DFT results

Ni₂InOF₅ (space group I4₁md); a study of an altermagnet's splitting in HSE06 (with r²SCAN+U's k-mesh correction) (remark: from a coarse k-mesh); average altermagnetic spin splitting (HSE06): 0.133 eV
K₄MgP₂ (space group R3̄m); r²SCAN+rVV10; average volume per atom: 36 Å3/atom
Nd3Co11B4 (space group P6/mmm); r2SCAN; crystallographic density Dx: 8.48 g/cm3; energy relative to competing phases: 73 meV atom⁻¹; DOS(EF): 0.71 per eV per atom
Hf₃NiSi₃ (space group C2/m); r2SCAN; crystallographic density Dx: 10.13 g/cm3; energy relative to competing phases: -5 meV atom⁻¹; cohesive energy (E_coh): 6.28 eV/atom; DOS(EF): 0.37 per eV per atom
CsBi2F7 (space group P-3m1); G0W0 with spin-orbit coupling; calculated VBM–CBM gap: 6.6 eV
HgReF₆ (space group P4/m); r2SCAN; max. atomic moment: 1.41 μ_B; volume magnetization μ0M: 0.00 T; energy gain of the FM state over the most stable alternative spin configuration: -54 meV per magnetic atom
Ba₃FeTe₂I₄ (space group P4₂/m); r²SCAN+rVV10; E_f: -1.6 eV/atom
RbZnIn₂P₃ (space group P4₂/mmc), element: Rb; harmonic phonons (PBEsol, with r²SCAN's Born charges); PBEsol frequency of the lowest zone-center optical mode (imaginary given as negative): 23 cm^-1; ω_max(Γ) (PBEsol, no NAC): 370 cm^-1; lowest cell-doubling zone-boundary phonon frequency from PBEsol (imaginary frequencies given as negative): 18 cm^-1; largest imaginary phonon frequency from PBEsol (shown as negative, 0 if none): 0 cm^-1; maximum lattice vibrational frequency at the PBEsol level: 370 cm^-1; average phonon frequency (PBEsol): 166 cm^-1
LiAgI2 (space group P4/nmm); HSE06; calculated VBM–CBM gap: 2.5 eV
RbNaLi₂O₂ (space group P4/nmm); r2SCAN; G-modulus: 20 GPa; elastic modulus: 49 GPa
TlSnF₇ (space group R3); optB86b-vdW; crystallographic density Dx: 5.97 g/cm3; energy relative to competing phases: 86 meV atom⁻¹
Ba₄CaMn₂MoO₁₂ (space group R3m); r²SCAN+U; average volume per atom: 14 Å3/atom
PbFCl-type SrIF; r²SCAN+rVV10; bulk modulus B0: 25 GPa
FeNiB2 (space group I41md); r2SCAN; bulk modulus B0: 244 GPa
SrAg₂Br₄ (space group C2/m); HSEsol; calculated VBM–CBM gap: 3.6 eV
CsNa₃Th₂F₁₂ (space group P1̄); r2SCAN; bulk modulus B0: 28 GPa
NiPd₈Al (space group Cmmm); PBE; average volume per atom: 15 Å3/atom
LaLuAl₂O₆ (space group R32); HSE06; average volume per atom: 10 Å3/atom
K4PdPtTe4 (space group Pmmm); HSE06; calculated Eg^dir: 1.83 eV
ZrTiAsTe (space group P3m1); r2SCAN (remark: the magnetic order is undecided); net magnetization: 0.3 μB/atom
Sr3Co2O7 (space group P-1); r²SCAN+U; calculated VBM–CBM gap: 1.7 eV
Gd₆CoCuIn (space group Immm); r2SCAN; E_f: -0.2 eV/atom
Be₂NiSiS₄ (space group Pmn2₁); PBE; average volume per atom: 15 Å3/atom
YInSe₂ (space group R3̄m); r2SCAN; high-frequency dielectric constant ε∞ (r2SCAN): 8.51